First-principles data

amorphous HfO2 with 6.7×10¹⁴ OH/cm², bis(ethylcyclopentadienyl)ruthenium adsorbed on a full inhibitor layer of bis(dimethylamino)dimethylsilane (bound by SiMe2(NMe2)2 + H* → SiC4H12N* + C2H7N; 1.7 per nm²), 1.19 nm² periodic slab, gas held at 10 Pa
functional: transition-state theory on r²SCAN+rVV10
remark: not checked against measurements; one patch of a glass that a learned potential made; with estimated vibrations
base-10 logarithm of the equilibrium fractional coverage of the intact adsorbate at 250 °C, without reactions: -7.5

beta-Ga2O3 (space group C2/m), interstitial Ga, charge +1, atom: Ga with 4 O at 1.79 to 1.93 Å, 2.7 Å from the defect
functional: PBEsol ΔSCF on r²SCAN geometries
remark: such values missed their lab check, which had only other elements
Ga 2p binding energy shift with respect to the corresponding site in the pristine bulk: 0.50 eV
Ga 2p XPS chemical shift vs. the mean of all gallium sites in the defect-free crystal: 0.57 eV